Calculated properties

Compound	Symmetry	System	Method	Remark	Orbital magnetoresistance with the field perpendicular to the current (three-axis average, field × mean free path = 100 T nm) [%]	Orbital magnetoresistance with the field perpendicular to the current (three-axis average, field × mean free path = 1000 T nm) [%]	Longitudinal orbital magnetoresistance Δρ/ρ at Bℓ = 100 T nm, averaged over three axes [%]	Longitudinal orbital magnetoresistance Δρ/ρ at Bℓ = 1000 T nm, averaged over three axes [%]
rock-salt YSe	Fm-3m	r2SCAN structure	PBEsol + Boltzmann transport with a constant mean free path	not checked against measurements; the lattice has imaginary phonons at 295 K in one or more functionals	0.73	13	0.36	3.1
trigonal BaSi2	P-3m1	relaxed using the r2SCAN functional	r2SCAN + Boltzmann transport with a constant mean free path	not checked against measurements	1.3	46	0.82	25
orthorhombic Ca1 Li1 Si2	Pnma	r²SCAN geometry, b < a < c setting	HSE06 + Boltzmann transport with a constant mean free path	not checked against measurements	0.54	22	0.17	5.0
MoSn2	P6222	r2SCAN structure	HSE06 + Boltzmann transport with a constant mean free path	not checked against measurements	1.8	66	0.67	18
hexagonal Ca1 Hg1 Sn1	P63mc	relaxed using the r2SCAN functional	r2SCAN + Boltzmann transport with a constant mean free path	not checked against measurements	5.7	180	2.0	19
hexagonal Rh3 W1	P63/mmc	relaxed using the r2SCAN functional	LAK + Boltzmann transport with a constant mean free path	not checked against measurements	1.3	36	0.37	7.4
hexagonal Mg2Ni	P6222	relaxed using the r2SCAN functional	PBEsol + Boltzmann transport with a constant mean free path	not checked against measurements	7.1	140	4.0	55
hexagonal Pd1 Y1 Zn1	P-62m	relaxed using the r2SCAN functional	r2SCAN + Boltzmann transport with a constant mean free path	not checked against measurements	2.9	60	1.8	29
ZrRe2	P63/mmc	r2SCAN structure	LAK + Boltzmann transport with a constant mean free path	not checked against measurements	0.94	33	0.31	6.7
tetragonal B2 Os1 Ta2	P4/mnc	relaxed using the r2SCAN functional	LAK + Boltzmann transport with a constant mean free path	not checked against measurements	4.2	86	2.3	35
tetragonal La1 Rh2 Si2	I4/mmm	relaxed using the r2SCAN functional	PBEsol + Boltzmann transport with a constant mean free path	not checked against measurements	0.86	28	0.34	12
hexagonal Au1 Mg3	P63cm	relaxed using the r2SCAN functional	r2SCAN with spin–orbit coupling + Boltzmann transport with a constant mean free path	not checked against measurements	7.8	100	4.3	36